thermal-mode ALD of Mo5Si3, step 1 MoF5, step 2 Si2H6, on the Si-terminated Mo5Si3(110) growth surface, doses: 10 Pa for 2 s then 100 Pa for 10 s, with 5 s purges / a mean-field microkinetic model on rev-vdW-DF2 (worse than guessing on published processes) (remark: this model missed its lab check; growth from the precursor alone may be false; some by-products' volatility is assumed; saturation is unsure, as dense layers rebuild the surface; self-limited growth, off the film's composition) / net growth per cycle (GPC) of Mo at 200 °C 0.23 atoms/nm² / net growth per cycle (GPC) of Si at 200 °C 0.47 atoms/nm²
thermal ALD of MoSi2 with MoBr4 precursor followed by SiH3N(CH3)2 co-reactant on MoSi2(10-11) (hexagonal phase, Si termination), doses: 10 Pa for 2 s then 100 Pa for 10 s, with 5 s purges / a mean-field microkinetic model on rev-vdW-DF2 (worse than guessing on published processes) (remark: this model missed its lab check; growth from the precursor alone may be false; some by-products' volatility is assumed; saturation is unsure, as dense layers rebuild the surface; self-limited growth, with solid C favoured; the amount may depend on the film's assumed reach) / net growth per cycle (GPC) of Mo at 300 °C 5.6 atoms/nm² / net growth per cycle (GPC) of Si at 300 °C 9.3 atoms/nm² / net growth per cycle (GPC) of Mo at 400 °C 9.7 atoms/nm² / net growth per cycle (GPC) of Si at 400 °C 18 atoms/nm²
two-step thermal ALD of Mo on Mo(110), with a MoO2Br2 dose followed by a 1,3-cyclohexadiene dose, doses: 10 Pa for 2 s then 100 Pa for 10 s, with 5 s purges, chd: 1,3-cyclohexadiene / a mean-field microkinetic model on optB88-vdW//rev-vdW-DF2 (worse than guessing on published processes) (remark: this model missed its lab check; saturation is unsure, as dense layers rebuild the surface; no growth of Mo, with solid MoO2 favoured; that may be false, as this functional puts deposition too far uphill) / net growth per cycle (GPC) of Mo at 300 °C 0.00 atoms/nm²